DFT results

Crystal, Space group, Method, Remark, Calculated band-gap energy [eV]
NaTl2MnCl6, "I4/m, No. 87", HSE, -, 1.62
C12H13N7O3, "P-1, No. 2", r2SCAN+rVV10, -, 2.50
Ba2YMnO6, "Fm-3m, No. 225", HSE, -, 0.00
AgRhS2, "R-3m, No. 166", HSE, -, 1.64
CaCrTi(PO4)3, "R3c, No. 161", HSE, -, 3.90
CrV2Se2S4, "Pc, No. 7", r2SCAN+rVV10, -, 0.00
CoRuP, "F-43m, No. 216", HSE, -, 0.00
NbMoSe4, "P-6m2, No. 187", HSE, -, 0.14
Zr2Rh4Zn3, C2/m, r²SCAN, -, 0.00
Sr2CaF7, "C2/m, No. 12", HSE, -, 1.56
ScPuS3, "Pnma, No. 62", HSE, -, 2.30
IrAlSi, "Amm2, No. 38", HSE, -, 0.00
BaDyCo4O7, Cmc21, HSE, 4f levels left out, 2.15
ordered Cs0.5K1.5CdH4, "P-3m1, No. 164", HSE, -, 3.66
Tm5As2O10Cl, C2/m, r²SCAN, 4f levels left out, 3.44
Y3BSe6, "Cmc2_1, No. 36", HSE, -, 2.36